Crystal; Space group; Functional; DOS within ~0.2 eV of E_F [states/eV per atom]
AgLiAu₆; No. 65; PBEsol; 0.269